Simulation summary

transition-state theory on RPBE with PBEsol's prefactor run on Rh/Rh(111), single adatom at an A-type step with alternating Rh and Zn edge atoms (remark: the same calculation in r2SCAN+rVV10 missed its lab check on barriers; the added element's arrangement is assumed; only a scale, as the barrier is under 3 kT) finished: rate per path of hopping on the terrace (250 °C) = 1.1e+11 s⁻¹, rate per path of hopping on the terrace (400 °C) = 2e+11 s⁻¹
transition-state theory on RPBE with r²SCAN+rVV10's prefactor run on a single Cu adatom at a close-packed step, with Ag in every second site of its edge, of Cu(100) (remark: the same calculation in r2SCAN+rVV10 missed its lab check on barriers; the adatom is metastable, as it's lower once it enters or rearranges the surface; the added element's arrangement is assumed) finished: rate per path of hopping on the terrace (25 °C) = 11000 s⁻¹, rate per path of hopping on the terrace (100 °C) = 560000 s⁻¹, rate per path of hopping on the terrace (250 °C) = 5.1e+07 s⁻¹, rate per path of hopping on the terrace (400 °C) = 6.1e+08 s⁻¹
transition-state theory on r²SCAN+rVV10 with PBEsol's prefactor run on single Ru adatom at an A step (with a square microfacet), with In in every third site of its edge, of Ru(0001) (remark: this method missed its lab check on barriers; the adatom is metastable, as it's lower once it enters or rearranges the surface; the slab's magnetism may be an artefact; the added element's arrangement is assumed) finished: rate per path of hopping on the terrace (25 °C) = 99 s⁻¹, rate per path of hopping on the terrace (100 °C) = 13000 s⁻¹, rate per path of hopping on the terrace (250 °C) = 3.3e+06 s⁻¹, rate per path of hopping on the terrace (400 °C) = 7.2e+07 s⁻¹
transition-state theory on PBEsol with r²SCAN+rVV10's prefactor run on single Cu adatom at a close-packed step of Ir(100) (remark: the same calculation in r2SCAN+rVV10 missed its lab check on barriers) finished: rate per path of hopping on the terrace (25 °C) = 1.0 s⁻¹, rate per path of hopping on the terrace (100 °C) = 340 s⁻¹, rate per path of hopping on the terrace (250 °C) = 260000 s⁻¹, rate per path of hopping on the terrace (400 °C) = 1e+07 s⁻¹
transition-state theory on r²SCAN+rVV10 run on single Ru adatom at a close-packed step of Mo(110) (remark: this method missed its lab check on barriers; the slab's magnetism may be an artefact) finished: rate per path of hopping on the terrace (25 °C) = 0.088 s⁻¹, rate per path of hopping on the terrace (100 °C) = 43 s⁻¹, rate per path of hopping on the terrace (250 °C) = 49000 s⁻¹, rate per path of hopping on the terrace (400 °C) = 2.4e+06 s⁻¹
transition-state theory on RPBE with r²SCAN+rVV10's prefactor run on stepped Al(100) with a close-packed step and a single Al adatom (remark: the same calculation in r2SCAN+rVV10 missed its lab check on barriers) finished: rate per path of hopping on the terrace (25 °C) = 13000 s⁻¹, rate per path of hopping on the terrace (100 °C) = 740000 s⁻¹, rate per path of hopping on the terrace (250 °C) = 7.8e+07 s⁻¹, rate per path of hopping on the terrace (400 °C) = 1e+09 s⁻¹